Simulation summary

IrNbTaV (F-43m, cubic), lattice parameters set to TiTaNbIr values by PBEsol → density of states within about 0.2 eV of the Fermi level 0.627 states/eV per atom
Cu₂NiRh (Fm-3m, cubic), lattice parameters set to RhNiZn₂ values by mBEEF → density of states within about 0.2 eV of the Fermi level 0.909 states/eV per atom, mean Fermi velocity 2.410 10⁵ m/s, spin polarisation near the Fermi level -59.07 %, largest spin moment on one atom 1.005 μB
As₂CsV (Fd-3m, cubic) by r2SCAN → density of states within about 0.2 eV of the Fermi level 0.509 states/eV per atom
Ag₂SrZn₂ (I4/mmm, tetragonal) by HSE06 → density of states within about 0.2 eV of the Fermi level 0.421 states/eV per atom
AsAuCu₂Te₄ (I-42m, tetragonal), lattice parameters set to AgCu₂AsTe₄ values by HSE03 → density of states within about 0.2 eV of the Fermi level 0.110 states/eV per atom
Ta3Mo (Cmcm), on the lattice of V3Mo by BLYP → density of states within about 0.2 eV of the Fermi level 0.708 states/eV per atom
CGdSn (P4/nmm, tetragonal), lattice parameters set to GdSnO values by PBEsol → density of states within about 0.2 eV of the Fermi level 0.655 states/eV per atom, largest spin moment on one atom 6.770 μB
Zr3NiO (Cmcm), +1% biaxial strain in the (001) plane by vdW-DF2 → density of states within about 0.2 eV of the Fermi level 0.805 states/eV per atom, energy relative to the unstrained cell 2.621 meV/atom, mean in-plane stress, positive in tension 2.455 GPa
Nb₃Pd₂ (I4/mmm, tetragonal) by HSE06 → density of states within about 0.2 eV of the Fermi level 0.614 states/eV per atom
B₂FeMn (Amm2, orthorhombic) by r2SCAN → density of states within about 0.2 eV of the Fermi level 0.354 states/eV per atom, mean Fermi velocity 4.354 10⁵ m/s, spin polarisation near the Fermi level -17.86 %, largest spin moment on one atom 2.563 μB
Ag₂La₂O₅ (C2/m, monoclinic), -3% (100) biaxial strain by HSE06 → density of states within about 0.2 eV of the Fermi level 0.202 states/eV per atom, mean in-plane stress, positive in tension -7.066 GPa
Y2NiAuC (P4/mmm), on the lattice of Y2NiCuC by PBEsol → density of states within about 0.2 eV of the Fermi level 0.635 states/eV per atom, largest spin moment on one atom 0.000 μB, Drude plasma energy (mean over directions) 4.602 eV, Drude plasma energy (in the basal plane) 4.051 eV, Drude plasma energy (along c) 5.543 eV, resistivity times mean free path, ρλ (mean over directions) 11.32 10⁻¹⁶ Ω m²
Mg₃Ti₄ (P6/mmm, hexagonal) by HSE06 → density of states within about 0.2 eV of the Fermi level 0.961 states/eV per atom
D1a MoNi₄ by SCAN+rVV10 → density of states within about 0.2 eV of the Fermi level 0.945 states/eV per atom
AgCdY₄ (P4/mmm, tetragonal) by LDA → density of states within about 0.2 eV of the Fermi level 1.623 states/eV per atom
CHf₂N₂V (Imm2, orthorhombic) by WC (remark: not the ground state; doubtful) → density of states within about 0.2 eV of the Fermi level 0.482 states/eV per atom
ordered In₀.₈Al₀.₂P₀.₂Sb₀.₈ (R3m, rhombohedral) by PBEsol → density of states within about 0.2 eV of the Fermi level 0.040 states/eV per atom
AgNiRuTa (Pmmm, orthorhombic) by r2SCAN → density of states within about 0.2 eV of the Fermi level 0.201 states/eV per atom, mean Fermi velocity 3.919 10⁵ m/s, Drude plasma energy (mean over directions) 2.687 eV, resistivity times mean free path, ρλ (mean over directions) 37.61 10⁻¹⁶ Ω m²
Ag₄Rh (I4/m, tetragonal), +1.2% strain applied along the [001] axis by HSE06 → density of states within about 0.2 eV of the Fermi level 0.301 states/eV per atom, energy relative to the unstrained cell 0.529 meV/atom, uniaxial stress, positive in tension 0.723 GPa
AlMoN₂Ti₂ (Imm2, orthorhombic), at 16 GPa by MS0 → density of states within about 0.2 eV of the Fermi level 0.600 states/eV per atom
GaIrRuV (F-43m, cubic), at 1.5 GPa by PBEsol → density of states within about 0.2 eV of the Fermi level 0.990 states/eV per atom, mean Fermi velocity 1.630 10⁵ m/s, spin polarisation near the Fermi level 75.98 %, largest spin moment on one atom 0.910 μB
TaWCN (P-6m2) by WC → density of states within about 0.2 eV of the Fermi level 0.179 states/eV per atom
AlMg₃Sc₄ (P4/mmm, tetragonal) by PBEsol+SOC → density of states within about 0.2 eV of the Fermi level 0.998 states/eV per atom
Pd₇Ti (Fm-3m, cubic) by WC → density of states within about 0.2 eV of the Fermi level 1.122 states/eV per atom
AlLa₂Si (Pmc2₁, orthorhombic) by PBEsol → density of states within about 0.2 eV of the Fermi level 0.988 states/eV per atom, shear modulus (Hill average) 30.61 GPa, Young's modulus (Hill average) 78.54 GPa, Poisson's ratio (Hill average) 0.283, longitudinal speed of sound in a polycrystal 4.392 km/s, transverse speed of sound in a polycrystal 2.416 km/s
CGeSi₂ (P6₃mc, hexagonal), -2.25% biaxial strain parallel to (0001), zero out-of-plane strain by LDA+SOC → density of states within about 0.2 eV of the Fermi level 0.210 states/eV per atom
IrO₄Ru (Cmmm, orthorhombic) by r²SCAN+SOC → density of states within about 0.2 eV of the Fermi level 0.454 states/eV per atom
Ta2PtCu3 (R-3m), on the lattice of Ta2PtAl3 by r2SCAN → density of states within about 0.2 eV of the Fermi level 1.033 states/eV per atom
CGa₂Re₂Y (P4/mmm, tetragonal), lattice parameters set to YMn₂Ga₂C values by PBEsol → density of states within about 0.2 eV of the Fermi level 0.432 states/eV per atom
Nb₃Rh (Fm-3m, cubic) by mBEEF → density of states within about 0.2 eV of the Fermi level 0.582 states/eV per atom, mean Fermi velocity 3.889 10⁵ m/s
L21 InPd₂Sc by optB88-vdW → density of states within about 0.2 eV of the Fermi level 0.520 states/eV per atom, mean Fermi velocity 6.318 10⁵ m/s
ZnTi5 (P-6m2), on the lattice of MgTi5 by r²SCAN-L → density of states within about 0.2 eV of the Fermi level 0.989 states/eV per atom